DFT results

compound, system, method, final N_vac(Mo), final N_vac(S), "number of displaced atoms remaining (interstitial, off-site or antisite)", number of atoms relocated to another lattice site of their own species, final displacement of the primary knock-on atom [angstrom]
molybdenum disulfide (MoS2), "S PKA, 2H, PKA with 3 Mo neighbours, 150 atoms, T = 0 K, r2SCAN+rVV10 lattice, ≈3° from one bond vector, heading into that neighbour, 3° from the closest bond vector, θ_c = 47°, passing 0.1 Å from the Mo atom 2.4 Å ahead, one run with E_PKA = 24.8 eV", r²SCAN molecular dynamics, 0.00, 1, 1, 0.00, 5.6